formula; case; theory; remark; ⁹¹Zr isotropic hyperfine coupling constant [MHz]
monoclinic ZrO2; F–Ga complex (F(O)–Ga(Zr)), charge -1, spin 1/2, on the O site with 3 Zr at a mean 2.09 Å, about C1 symmetry, nucleus: Zr with 7 O at 2.03 to 2.30 Å, 3.44 Å from the atom with the most spin; PBEsol on HSE06 geometries; "this charge is never the stable one; the isotropic part is numerically unsure by about 3 MHz; the isotropic part lacks core polarization"; 5.71